Density, by material and method

LiBa4B3N6 (Im-3m): calculated: hybrid DFT (HSE06) 4.633 g/cm³; DFT (r2SCAN) 4.61 g/cm³; DFT (PBEsol) 4.76 g/cm³ | measured: 4.564 g/cm³ (cubic, X-ray density)
TmMn2O5 (Pbam): calculated: DFT (r2SCAN) 7.05 g/cm³; r2SCAN+U 6.99 g/cm³ | measured: 6.9 g/cm³ (X-ray)
PdAl2Cl8 (P21/c): calculated: r2SCAN+rVV10 2.51 g/cm³ | measured: 2.35 g/cm³ (single crystal, measured density); 2.36 g/cm³ (single crystal, X-ray density from cell, X-ray diffraction)
plumboselite (Pb3O2(SeO3)) (Cmc21): calculated: DFT (PBE) 7.2 g/cm³; r2SCAN+rVV10 8.08 g/cm³ | measured: 7.98 g/cm³ (orthorhombic, single crystal, calculated from X-ray cell); 7.952 g/cm³ (plumboselite, orthorhombic, calculated from X-ray cell); 8.007 g/cm³ (orthorhombic, single crystal, calculated from X-ray cell)